O₈P₂SnV (space group #11) by r²SCAN+U → electric field gradient Vzz at Sn -7.20 ×10²¹ V/m², quadrupole asymmetry parameter for tin 0.93, electric field gradient Vzz at V -4.73 ×10²¹ V/m², quadrupole asymmetry parameter for vanadium 0.12, magnitude of CQ(V) 5.95 MHz, highest-frequency V NQR line 1.27 MHz
Ta4NbMo3 (space group Pmmm) by DFT-r2SCAN → elastic shear modulus 56.5 GPa, Young's modulus 156 GPa, Poisson's ratio 0.38, mass density 13.5 g/cm³, bulk modulus B 224 GPa, AU 0.57
AlCl₃NS (space group #14) by r²SCAN+rVV10 → energy above the convex hull 180 meV atom⁻¹, E_coh per atom 3.66 eV atom⁻¹, mass density 2.11 g/cm³
Cl₆Li₂TlTm (space group #148) by r²SCAN+rVV10 → valence-band hole effective mass within the ab plane 2.6 m0, hole eff. mass (c direction) 0.74 m0
AlNiPt₂Zn₂Zr₃ (space group #38) by DFT-r2SCAN (remark: metallic, and in good metals electrons carry most of the heat) → ratio of bulk to shear moduli (K/G) 2.76, longitudinal elastic wave velocity (vl) 4.90 km/s, speed of sound (transverse waves) 2.42 km/s, average acoustic velocity 2.72 km/s, Debye temp. 316 K, minimum lattice contribution to the thermal conductivity 0.82 W/m-K
Br₆CaMgSr (space group #163) by r²SCAN+rVV10 → formation energy from the elements -2.1 eV atom⁻¹
Ca₂PbS₄Sn (space group #10) by DFT-r2SCAN → cell volume per atom 25 Å³/atom
α-bismuth oxide by r²SCAN + spin-orbit coupling → magnitude of the valence-band spin splitting 0.00 meV, valence-band spin-splitting constant 0.00 eV Å, CB spin splitting 0.00 meV, spin-splitting strength α in the conduction band 0.00 eV Å